Computed values

[r2SCAN] VPt2Ag (P4/mmm): states at Fermi level with spin-orbit coupling = 0.69 per eV per atom
[r2SCAN] Au2Cd2CuInY3 (No. 38): states at Fermi level with spin-orbit coupling = 0.58 per eV per atom
[r2SCAN+U+rVV10] Cl12FeRb4Te (No. 123): states at Fermi level with spin-orbit coupling = 0.32 per eV per atom
[r2SCAN+rVV10] HfSeTe (No. 156): states at Fermi level with spin-orbit coupling = 0.10 per eV per atom
[r2SCAN] Rh6VW (No. 187): states at Fermi level with spin-orbit coupling = 0.60 per eV per atom, cohesive energy with spin-orbit coupling = 5.82 eV/atom
[r2SCAN+rVV10] Na3Mn2CrTe6 (C2/m): states at Fermi level with spin-orbit coupling = 0.36 per eV per atom
[r2SCAN] AlFe4W (No. 216): states at Fermi level with spin-orbit coupling = 0.64 per eV per atom, cohesive energy with spin-orbit coupling = 4.89 eV/atom
[r2SCAN] Ba4Ir (No. 141): states at Fermi level with spin-orbit coupling = 0.85 per eV per atom
[r2SCAN] Al3RhSc3Sn2 (No. 189): states at Fermi level with spin-orbit coupling = 0.30 per eV per atom
[r2SCAN] GaPt5Sc6 (No. 10): states at Fermi level with spin-orbit coupling = 0.52 per eV per atom
[r2SCAN] Mg6In5Sn (Cmmm): states at Fermi level with spin-orbit coupling = 0.33 per eV per atom
[r2SCAN] ordered ScSb0.5As0.25P0.25 (No. 10): states at Fermi level with spin-orbit coupling = 0.16 per eV per atom
[r2SCAN] In7Np (No. 225): states at Fermi level with spin-orbit coupling = 0.54 per eV per atom
[r2SCAN] Y2PtB10 (Pbam): states at Fermi level with spin-orbit coupling = 0.13 per eV per atom, cohesive energy with spin-orbit coupling = 6.36 eV/atom
[r2SCAN] AlAu3Sr2 (No. 69): states at Fermi level with spin-orbit coupling = 0.48 per eV per atom
[r2SCAN] La2Pd4As3Te (P-4m2): states at Fermi level with spin-orbit coupling = 0.48 per eV per atom